Benchmark for Y2Fe3Si5 (P4/mnc)

Band gap: calculated: r2SCAN 0.00 eV | experiment: 0 eV (tP40 (Fe3Sc2Si5 type), a metal, no gap)